1. HgMg2Te3 (space group Cc, No. 9): HSE06 elastic modulus E at the HSE06 level 37 GPa, G-modulus 14 GPa, bulk modulus (K) 38 GPa, minimum single-crystal shear modulus G_min 8.5 GPa, minimum linear compressibility normalized by volumetric compressibility (β_min/β_V) 32.7 %
2. In2SbP (space group I-42d, No. 122): HSE06 elastic modulus E at the HSE06 level 74 GPa, G_HSE06 29 GPa, bulk modulus (K) 55.2 GPa
3. orthorhombic perovskite HfCaO3: HSE06 elastic modulus E at the HSE06 level 254 GPa, G_HSE06 102 GPa, bulk modulus calculated with the HSE06 hybrid functional 168 GPa, acoustic impedance 45.96 MRayl
4. Sc2La2RaO7 (space group P42/mnm, No. 136): HSE06 elastic modulus E at the HSE06 level 190 GPa, G_HSE06 75 GPa, bulk modulus (K) 140 GPa